First-principles data

Mg₆Si₂NF (Fm3̄m) by DFT-r2SCAN => average volume per atom 15.5 A^3/atom
Mo₃NbTa₂ (I4/mmm), (001) in-plane biaxial strain of -0.75% by MACE-MPA-0 (machine-learned potential) => average volume per atom 16.8 A^3/atom